{"formula": "Au2LiPO4", "sg": "I-4", "xc": "MACE-MPA-0 (machine-learned potential)", "formation energy per atom [eV per atom]": -1.31}
{"formula": "barium iron niobate (Ba₂FeNbO₆)", "sg": "Fm3̄m, no. 225", "xc": "r2SCAN+rVV10", "remark": "not the ground state", "maximum atom-resolved spin moment [μB]": 4.076}
{"formula": "Ti3Ta3C4Si2", "sg": "P-3m1", "case": "neutral Ti-on-Ta antisite (3-fold site), 48-atom cell", "xc": "r²SCAN", "DOS near E_F (about ±0.4 eV) [states/eV per atom]": 0.316}
{"formula": "MgSc2Ni", "sg": "P4/mmm", "case": "Zn substituting for Mg, 1 in 8", "xc": "PBEsol", "energy of substitution [eV]": -0.32}
{"formula": "O₂Ti₅(0 0 1) surface", "sg": "C2/c, no. 15", "case": "10.7 Å film", "xc": "r²SCAN", "workfunction [eV]": 3.02}
{"formula": "Al5PAsSb3", "sg": "Imm2", "case": "(100) surface, 8.4 Å film", "xc": "SG4", "EA [eV]": 4.15}
{"formula": "Ge₃Mo₅Si₃Ti₅", "sg": "Cm, no. 8", "case": "neutral titanium-on-molybdenum antisite defect (4-fold site), 32-atom cell, from the pure elements", "xc": "r²SCAN", "formation enthalpy [eV]": -0.98}
{"formula": "ScSiY(0 0 1) surface", "sg": "I4/mmm, no. 139", "case": "7.6 Å film", "xc": "PBEsol", "DOS near E_F (about ±0.2 eV) [states/eV per atom]": 1.499}
{"formula": "Ir₄Zn₅", "case": "film, in (110) orientation,, about 11 Å thick ({100} on the underlying cubic axes), with Cd for the outermost Zn", "xc": "r²SCAN", "DOS near E_F (about ±0.2 eV) [states/eV per atom]": 0.834}
{"formula": "CoCu₂Zr", "sg": "I4/mmm, no. 139", "xc": "PBEsol", "DOS near E_F (about ±0.4 eV) [states/eV per atom]": 0.353}
{"formula": "CuGaGeZr", "sg": "P4/nmm, no. 129", "case": "neutral copper-on-zirconium antisite defect, 32-atom cell, from the pure elements", "xc": "optPBE-vdW", "remark": "doubtful: it includes the strain energy of another functional's geometry", "formation enthalpy [eV]": 2.59}
{"formula": "AlCo₄Ti₃", "sg": "Fmmm, no. 69", "xc": "r2SCAN+rVV10", "DOS near E_F (about ±0.4 eV) [states/eV per atom]": 0.416, "spin polarization ratio near the Fermi energy [%]": 86.26, "maximum atom-resolved spin moment [μB]": 1.202}